DFT results

formula  space group  case  method  remark  result
HfZr2Al  #225  -  GGA-PBE  -  DOS within ~0.2 eV of E_F 1.403 states/eV per atom; Fermi velocity averaged over the Fermi surface 2.507 10⁵ m/s
PdPtSn8  #21  [100] axis strained uniaxially by +3%  LAK  doubtful  DOS within ~0.2 eV of E_F 0.327 states/eV per atom; E_strain 6.708 meV atom⁻¹
Zn4VN4  #215  under 10 GPa pressure  WC  -  DOS within ~0.2 eV of E_F 0.352 states/eV per atom; near-E_F spin polarization 69.08 %; maximum spin magnetic moment on a single atom 0.783 Bohr magnetons
CaSc2NbO6  #155  under 9 GPa pressure  GGA-PBE  -  DOS within ~0.2 eV of E_F 0.447 states/eV per atom
Hg2GaAlO4  P-3m1  -  SCAN  doubtful  DOS within ~0.2 eV of E_F 0.447 states/eV per atom
YCd2Ge2  #164  at the lattice parameters of YAl2Ge2  DFT-LDA  -  DOS within ~0.2 eV of E_F 0.312 states/eV per atom
GaBNSb  #187  under 1 GPa pressure  DFT-LDA  doubtful  DOS within ~0.2 eV of E_F 0.068 states/eV per atom
Ag2CdTl  Pmm2  -3% uniaxial strain along [100]  GGA-PBE  -  DOS within ~0.2 eV of E_F 0.321 states/eV per atom; uniaxial stress (tension positive) -1.871 GPa
MoTiN2  #187  -  AM05  -  DOS within ~0.2 eV of E_F 0.579 states/eV per atom; Fermi velocity averaged over the Fermi surface 2.734 10⁵ m/s
AgGaSSe  P3m1  -  PBE+D3(BJ)-ATM  -  DOS within ~0.2 eV of E_F 0.553 states/eV per atom
Sr2TiNbO6  #123  strained +2.25% in shear between [110] and [001]  GGA-PBE  -  DOS within ~0.2 eV of E_F 0.212 states/eV per atom
SbGa3N2AsP  #8  -  r2SCAN meta-GGA  -  DOS within ~0.2 eV of E_F 0.108 states/eV per atom